Simulation summary

2×1-reconstructed Ge(100) with each dimer atom terminated by one H, reaction Ge-H* + ZnEt2 → Ge-Et* + ZnHEt (ligand's swap with surface hydrogen), 1.28 nm² cell
functional: ωB97M-V//r2SCAN+rVV10
remark: not checked against measurements
adsorption energy prior to reaction, negative for binding: -0.61 eV
energy of reaction between isolated reactants and isolated products: -0.27 eV
energy of reaction from isolated reactants to isolated products, at the best site identified: -0.34 eV
reaction energy ΔE, separated reactants → adsorbed products (before desorption): -0.77 eV
desorption energy E_des (gaseous product): 0.50 eV

α-AlF3(01-12) at its sixfold site, ligand transfer F* + AlCl(CH3)2 → Cl* + AlF(CH3)2, which hands Cl to a top Al atom (originally bonded to 6 F; already with 2 Cl in place of as many F), 1.92 nm² cell
functional: r2SCAN+rVV10
remark: not checked against measurements
pre-reaction adsorption energy, negative for a bound state: -2.28 eV